DFT results

monoclinic Pd2RhSr8 (C2/m) by r2SCAN+rVV10 => mean net atomic charge of Sr from Bader analysis 0.81 e, mean net atomic charge of Rh from Bader analysis -2.51 e, mean net atomic charge of Pd from Bader analysis -1.99 e
monoclinic MgO8V3Zn2 (C2/m) by r2SCAN+U => 44 component of the elastic stiffness tensor in Voigt notation 68.4 GPa, 55 component of the elastic stiffness tensor in Voigt notation 64.2 GPa, 66 component of the elastic stiffness tensor in Voigt notation 21.1 GPa, 15 component of the elastic stiffness tensor in Voigt notation -21.1 GPa, 25 component of the elastic stiffness tensor in Voigt notation 16.8 GPa, 35 component of the elastic stiffness tensor in Voigt notation 1.4 GPa
monoclinic MnO6PtSb (Pc) by r2SCAN+U => volume per atom 11 Å^3/atom
monoclinic Cu2GeS3TeZn (Cm) by DFT-r2SCAN => 11 component of the elastic stiffness tensor in Voigt notation 132 GPa, 12 component of the elastic stiffness tensor in Voigt notation 33.1 GPa, 13 component of the elastic stiffness tensor in Voigt notation 59.4 GPa, 22 component of the elastic stiffness tensor in Voigt notation 118 GPa, 23 component of the elastic stiffness tensor in Voigt notation 60.1 GPa, 33 component of the elastic stiffness tensor in Voigt notation 102 GPa
tetragonal RuSi3Sr (I4mm) by DFT-r2SCAN => Sr 4d partial density of states at the Fermi level per eV per Sr atom 0.31, Ru 4d partial density of states at the Fermi level per eV per Ru atom 0.64, Si 3p partial density of states at the Fermi level per eV per Si atom 0.26
MnFePd6 (P4/mmm) by DFT-r2SCAN => wavelength of the dip in R(λ) 570 nm, reflectance at the dip minimum 56 %
Sr2AgIn3Ga4 (P-4m2) by DFT-r2SCAN => Sr 4d partial density of states at the Fermi level per eV per Sr atom 0.28, Ag 4d partial density of states at the Fermi level per eV per Ag atom 0.069, In 5s partial density of states at the Fermi level per eV per In atom 0.017, In 5p partial density of states at the Fermi level per eV per In atom 0.20, Ga 4s partial density of states at the Fermi level per eV per Ga atom 0.050, Ga 4p partial density of states at the Fermi level per eV per Ga atom 0.33
rhombohedral F3In (R-3c) by DFT-r2SCAN => mean net atomic charge of In from Bader analysis 2.25 e, mean net atomic charge of F from Bader analysis -0.75 e
hexagonal Al3FeSn2Zr3 (P-62m) by DFT-r2SCAN (remark: With all its spins parallel, the crystal lies 20 meV per spin above this order in r2SCAN, which is far less than in the model. So its spins don't follow the model, and none of these values can be relied on) => asymptotic Curie temperature -266 K
orthorhombic F4Fr3K (Cmmm) by DFT-r2SCAN => formation enthalpy -2.8 eV per atom
monoclinic In5Zn (C2/m) by DFT-r2SCAN => lightness in the CIE L*a*b* color space 96, a* (CIELAB colour) 0.00, CIELAB b* 0.00, C* 0.00
Sr2GaSn6 (Amm2) by DFT-r2SCAN => mean net atomic charge of Sr from Bader analysis 1.35 e, mean net atomic charge of Ga from Bader analysis -0.25 e, mean net atomic charge of Sn from Bader analysis -0.41 e